Computed values

| Compound | Symmetry | Case | Theory | Remark | Result |
|---|---|---|---|---|---|
| Mo2C | Pbcn | O migration by the interstitial mechanism, at the highest saddle for diffusion along [001], O next to 4 Mo and 2 C | r²SCAN | - | Bader charge of O -1.19 e; Bader volume of O 8.6 Å³ |
| clean β-Si3N4(0001) surface | - | O atom (bonded to H and C, and to Si of the surface; donating an H bond to O) of intact adsorbed hexafluoroacetylacetone (enol), at a coverage of 0.67/nm² | r2SCAN on r2SCAN+rVV10 geometries | the surface is metastable, as it has a lower form; at best metastable, as a reacted form is lower | Bader charge of O (ground state) -1.33 e; Bader charge of O (with the core hole, counting its charge) -0.84 e; adsorbate's gain of Bader electrons with the core hole (which overstates the charge transfer) 0.38 |
| monoclinic HfO2 | - | lanthanum–tin defect pair (La_Hf–Sn_Hf), charge state -1 | r²SCAN | - | Bader charge of O (one atom 4.3 Å from the defect's centre) -1.35 e; Bader charge of Hf (one atom 4.6 Å from the defect's centre) 2.63 e |
| rutile GeO2 | P42/mnm | As on Ge's site next to Sb on Ge's site, charge 0 | r²SCAN | - | Bader charge of O (mean over 2 atoms 1.4 Å from the defect's centre) -1.26 e; Bader charge of O (mean over 4 atoms 2.5 Å from the defect's centre) -1.27 e; Bader charge of O (mean over 2 atoms 3.2 Å from the defect's centre) -1.26 e; Bader charge of O (mean over 2 atoms 3.3 Å from the defect's centre) -1.29 e; Bader charge of O (mean over 2 atoms 3.6 Å from the defect's centre) -1.29 e; Bader charge of Ge (one atom 4.3 Å from the defect's centre) 2.59 e |
| monoclinic ZrO2 | #14 | carbon–lanthanum defect pair (C_O–La_Zr), charge -1, on the O site with 4 Zr at 2.15 to 2.27 Å, atom: O with 2 Zr at 1.99 to 2.10 Å and 1 La at 2.32 Å, 2.3 Å from the defect | r²SCAN | - | Bader charge of O (ground state) -1.29 e; change in the Bader charge of O (from the perfect crystal) 0.01 e |
| O-covered Ir(111) (0.25 ML, fcc sites, 2×2) | - | O atom (bonded to C and Ti) of intact adsorbed Ti(OMe)4, at a coverage of 0.98/nm² | r2SCAN on r2SCAN+rVV10 geometries | a bond of the surface opens | Bader charge of O (ground state) -1.14 e; Bader charge of O (with the core hole, counting its charge) -0.69 e; adsorbate's gain of Bader electrons with the core hole (which overstates the charge transfer) 0.61 |
| orthorhombic Mo1 N1 | #62 | oxygen hopping between interstitial positions, O substitutional on a N site by kick-out in the ground state, highest saddle of [010] migration, O coordinated by 2 Mo + 2 N | r²SCAN | - | Bader charge of O -1.04 e; Bader volume of O 8.1 Å³ |
| (OH + H)/Ge(100)-(2×1) (one pair per dimer, all OH on one side of the row) | - | surface O atom (bonded to Ge, and to Ti of the adsorbate; 0.1 Å above the adsorbate-free surface's top heavy atom) beside the adsorbed product of the step O-H* + Ti(OiPr)4 → O-Ti(OiPr)3* + iPrOH, at a coverage of 0.78/nm² | r2SCAN on r2SCAN+rVV10 geometries | the product may have lower forms | Bader charge of O (ground state) -1.19 e; Bader charge of O (with the core hole, counting its charge) -0.75 e |
| adsorbate-free Ta(110) | - | O atom (bonded to 3 Ta of the surface; one of 2 alike) of reacted O2 (split into 2 × O (on Ta)), at a coverage of 0.81/nm² | r2SCAN on r2SCAN+rVV10 geometries | other products may be lower | Bader charge of O (ground state) -1.23 e; Bader charge of O (with the core hole, counting its charge) -0.80 e; adsorbate's gain of Bader electrons with the core hole (which overstates the charge transfer) 0.58 |
| (0001) face of hexagonal-phase La2O3 after hydroxylation, with OH at an areal density of 10.0 nm⁻² | - | surface O atom (bonded to 2 La, and to Si of the adsorbate; 0.1 Å above the adsorbate-free surface's top heavy atom) beside reacted SiHCl3 (split into Cl2HSi (on O) and Cl (on La)), at a coverage of 0.83/nm² | r2SCAN on r2SCAN+rVV10 geometries | one of several forms of this termination; the surface is metastable, as it has a lower form; other products may be lower | Bader charge of O (ground state) -1.55 e |
| Hf1 O4 Zr1 | #7 | nitrogen–strontium defect pair (N_O–Sr_Hf), polar orthorhombic phase, alternating Hf/Zr (001) layers, charge state +1, O site coordinated by 2 Hf (2.04–2.13 Å) and 1 Zr (2.17 Å) | r²SCAN | - | Bader charge of O (one atom 1.9 Å from the defect's centre) -0.91 e; Bader charge of O (one atom 2.6 Å from the defect's centre) -0.96 e; Bader charge of Zr (one atom 2.7 Å from the defect's centre) 2.58 e; Bader charge of O (one atom 2.8 Å from the defect's centre, the lower in value of 2 sorts there) -1.35 e; Bader charge of O (one atom 2.8 Å from the defect's centre, the higher in value of 2 sorts there) -1.29 e; Bader charge of O (one atom 2.9 Å from the defect's centre) -1.35 e |
| adsorbate-free W(110) | - | O atom (bonded to C and Si) of intact adsorbed Si(OEt)4, at a coverage of 0.88/nm² | r2SCAN on r2SCAN+rVV10 geometries | partly dissociated, with a bond stretched by over 18%; at best metastable, as a reacted form is lower | Bader charge of O (ground state) -1.38 e |
| tetragonal SrTiO3 | - | vacancy–hydrogen defect pair (V_O–H_i), charge +1, on the O site with 2 Ti at 1.96 Å and 4 Sr at 2.67 to 2.85 Å, atom: O with 2 Ti at 1.85 to 2.02 Å and 4 Sr at 2.71 to 2.85 Å, 3.9 Å from the defect | r²SCAN | the H fills the vacancy | Bader charge of O (ground state) -1.28 e; change in the Bader charge of O (from the perfect crystal) 0.03 e |
| bare GaN(10-10) | - | O atom (bonded to C) of intact adsorbed CoCp(CO)2, coverage 1.01 per nm² | r2SCAN on r2SCAN+rVV10 geometries | - | Bader charge of O (ground state) -1.21 e; Bader charge of O (with the core hole, counting its charge) -0.74 e; adsorbate's gain of Bader electrons with the core hole (which overstates the charge transfer) 0.32 |
| OH-terminated anatase TiO2(001) (4.7 terminal OH nm⁻²) | - | surface O atom (bonded to H and Ti, and to Al of the adsorbate; donating an H bond to O; 0.1 Å below the adsorbate-free surface's top heavy atom) beside the adsorbed product of the step O-H* + AlMe3 → O-AlMe2* + CH4, at a coverage of 0.78/nm² | r2SCAN on r2SCAN+rVV10 geometries | the real surface's full reconstruction is left out; the product may have lower forms | Bader charge of O (ground state) -1.39 e; Bader charge of O (with the core hole, counting its charge) -0.86 e |
| β-phase Ga2O3 (010) facet with a hydroxyl layer of 5.8 terminally bound and 5.8 bridge-bonded OH per nm² | - | surface O atom (bonded to 2 H and Ga; donating an H bond to O; 0.2 Å below the adsorbate-free surface's top heavy atom) beside reacted HCOOH (split into CHO2 (on Ga) and H (on O)), at a coverage of 0.73/nm² | r2SCAN on r2SCAN+rVV10 geometries | other products may be lower | Bader charge of O (ground state) -1.32 e; Bader charge of O (with the core hole, counting its charge) -0.97 e |
| Si0.5Ge0.5(100)-p(2×2) (clean, asymmetric-dimer model) | - | O atom (bonded to 2 O) of intact adsorbed O3, at a coverage of 0.82/nm² | r2SCAN on r2SCAN+rVV10 geometries | one random arrangement of the alloy; at best metastable, as a reacted form is lower; less sure, as electrons probably drifted into a level that the hole pulls down | Bader charge of O (with the core hole, counting its charge) -0.03 e; adsorbate's gain of Bader electrons with the core hole (which overstates the charge transfer) 0.65 |
| bare bixbyite Y2O3(111) | - | O atom (in C5H7O2; bonded to C, and to 2 Y of the surface) of reacted acetylacetone (enol) (split into C5H7O2 (on Y) and H (on O)), coverage 0.52 per nm² | r2SCAN on r2SCAN+rVV10 geometries | other products may be lower | Bader charge of O (ground state) -1.28 e; Bader charge of O (with the core hole, counting its charge) -0.76 e; adsorbate's gain of Bader electrons with the core hole (which overstates the charge transfer) 0.17 |
| bare Cu2O(111) | - | O atom (in C11H19O2; bonded to C, and to Cu of the surface; one of 2 alike) of reacted 2,2,6,6-tetramethyl-3,5-heptanedione (enol) (split into C11H19O2 (on Cu) and H (on O)), coverage 0.81 per nm² | r2SCAN on r2SCAN+rVV10 geometries | another termination may be more stable; the surface is metastable, as it has a lower form; includes a rearrangement of the slab; other products may be lower; less sure, as electrons probably drifted into a level that the hole pulls down | Bader charge of O (with the core hole, counting its charge) -0.74 e; adsorbate's gain of Bader electrons with the core hole (which overstates the charge transfer) 0.26 |
| clean α-Al2O3(0001) slab | - | surface O atom (bonded to 3 Al, and to C of the adsorbate; level with the adsorbate-free surface's top heavy atom) beside intact adsorbed C2H2, at a coverage of 0.73/nm² | r2SCAN on r2SCAN+rVV10 geometries | - | Bader charge of O (ground state) -1.44 e; Bader charge of O (with the core hole, counting its charge) -0.85 e |
| zircon-type HfSiO4 | - | phosphorus–hydrogen defect pair (P_Si–H_i), charge state -2 | r²SCAN | - | Bader charge of O (one atom 3.2 Å from the defect's centre) -1.47 e; Bader charge of O (one atom 3.4 Å from the defect's centre) -1.21 e; Bader charge of Hf (one atom 3.5 Å from the defect's centre) 2.72 e; Bader charge of O (one atom 3.6 Å from the defect's centre) -1.43 e; Bader charge of Si (one atom 3.8 Å from the defect's centre) 3.16 e; Bader charge of Hf (one atom 4.0 Å from the defect's centre) 2.72 e |
| adsorbate-free Cu(111) | - | O atom (bonded to C and Si, and to Cu of the surface; one of 2 alike) of intact adsorbed SiMe(OMe)3, at a coverage of 1.14/nm² | r2SCAN on r2SCAN+rVV10 geometries | the hole is probably overscreened in this small cell | Bader charge of O (with the core hole, counting its charge) -0.82 e; adsorbate's gain of Bader electrons with the core hole (which overstates the charge transfer) 0.34 |
| low-cristobalite SiO2 (101) facet terminated by single silanols at 4.9/nm² | - | surface O atom (bonded to Si, and to Ru of the adsorbate; accepting an H bond from O; 0.5 Å below the adsorbate-free surface's top heavy atom) beside the adsorbed product of the step O-Ru(EtCp)* + O3 → O-Ru(EtCpO3)* (earlier: Ru(EtCp)(dmpd) binds at O-H and loses dmpd as Hdmpd; dmpd = 2,4-dimethylpentadienyl), at a coverage of 0.61/nm² | r2SCAN on r2SCAN+rVV10 geometries | the product may have lower forms | Bader charge of O (ground state) -1.43 e; Bader charge of O (with the core hole, counting its charge) -0.85 e |
| wurtzite (B4) ZnO with a bare (10-10) surface | - | surface O atom (bonded to H and 3 Zn; level with the adsorbate-free surface's top heavy atom) beside reacted HCl (split into Cl (on Zn) and H (on O)), at a coverage of 0.75/nm² | r2SCAN on r2SCAN+rVV10 geometries | other products may be lower | Bader charge of O (ground state) -1.28 e; Bader charge of O (with the core hole, counting its charge) -0.84 e |